compound, space group, method, result
GeO₉Rb₂Si₃, #176, r²SCAN, effective mass of holes in the a–b plane 3.9 m_e; effective mass of holes in the c direction 1.9 m_e
LiO₄SiTm, #62, r²SCAN, effective mass of holes in the b direction 1.4 m_e; effective mass of holes in the c direction 11 m_e
BaI₆Sr₂, #12, r2SCAN+rVV10, hole effective mass m_h* at 19° to the [101̄] axis 0.57 m_e; effective mass of holes in the b direction 1.5 m_e; hole effective mass m_h* at 22° to the [101] axis 1.6 m_e
C30H36Cl4Mn2N6, P-1, r2SCAN+rVV10, m* of holes at 8° from the a-axis 18 m_e
AgF3, Pnma, r²SCAN, effective mass of holes in the c direction 0.44 m_e; a-axis hole effective mass 0.69 m_e; effective mass of holes in the b direction 0.81 m_e
ordered Sn₀.₅Ge₀.₅Te, #166, r2SCAN+rVV10, effective mass of holes in the a–b plane 0.027 m_e; effective mass of holes in the c direction 0.055 m_e
Ba4AlIr2O10, Cmc21, r²SCAN, a-axis hole effective mass 1.9 m_e; effective mass of holes in the c direction 4.5 m_e; effective mass of holes in the b direction 6.8 m_e
As2S5, Fdd2, r2SCAN+rVV10, a-axis hole effective mass 0.92 m_e; effective mass of holes in the c direction 1.1 m_e; effective mass of holes in the b direction 6.4 m_e
IrO₆PdV, #163, r²SCAN, effective mass of holes in the a–b plane 2.1 m_e; effective mass of holes in the c direction 1.8 m_e
C₈H₁₂O₄S, #4, r2SCAN+rVV10, effective hole mass along a direction tilted 2° from the c axis 4.6 m_e; effective mass of holes in the b direction 14 m_e; hole effective mass m_h* at 2° from the (100) normal 25 m_e
BaBOF3, P21/c, r²SCAN, hole effective mass m_h* at 28° from the (100) normal 3.9 m_e; effective hole mass along a direction tilted 28° from the c axis 7.6 m_e
LuS₂Tl, #194, r2SCAN+rVV10, effective mass of holes in the a–b plane 0.67 m_e; effective mass of holes in the c direction 0.19 m_e
GeRbTe₃V, #11, r2SCAN+rVV10, effective mass of holes in the b direction 0.39 m_e; effective mass of holes in the c direction 1.3 m_e; effective hole mass m_h along the reciprocal axis a* 29 m_e
LiO₄RbSe, #173, r²SCAN, effective mass of holes in the a–b plane 23 m_e; effective mass of holes in the c direction 3.1 m_e
La3YV4O16, C222, r²SCAN, effective mass of holes in the b direction 2.8 m_e; effective mass of holes in the c direction 3.2 m_e; a-axis hole effective mass 4.7 m_e
CuMgO₇P₂, #5, r²SCAN, m* of holes at 2° from the a-axis 10 m_e; effective mass of holes in the b direction 12 m_e; m_h* (2° from c*) 44 m_e
Cl₆In₂U, #14, r2SCAN+U, a-axis hole effective mass 10 m_e; effective hole mass along the ab-plane normal 42 m_e; effective mass of holes in the b direction 43 m_e
CdCl₅K₂Li, #36, r2SCAN+rVV10, a-axis hole effective mass 1.6 m_e; effective mass of holes in the c direction 24 m_e
Ca10O(PO4)6, P-6, r²SCAN, effective mass of holes in the c direction 19 m_e
Br₄F₂HfRb₂, #12, r2SCAN+rVV10, hole effective mass m_h* at 19° to the [101] axis 0.92 m_e; hole effective mass m_h* at 19° to the [101̄] axis 2.8 m_e; effective mass of holes in the b direction 3.2 m_e
C₁₂H₉BrN₂O, #2, r2SCAN+rVV10, hole effective mass m_h* at 8° to the [11̄1] axis 1.4 m_e; effective mass of holes at 21° to the b-axis 5.1 m_e; hole effective mass m_h* at 25° from the (100) normal 31 m_e
GeMg₃N₄Sr, #88, r²SCAN, effective mass of holes in the a–b plane 2.7 m_e; effective mass of holes in the c direction 2.9 m_e
YSeBr, Pmmn, r2SCAN+rVV10, a-axis hole effective mass 0.44 m_e; effective mass of holes in the b direction 0.72 m_e
P₂Rb₂S₆, #71, r2SCAN+rVV10, a-axis hole effective mass 0.60 m_e; effective mass of holes in the c direction 1.2 m_e; effective mass of holes in the b direction 10 m_e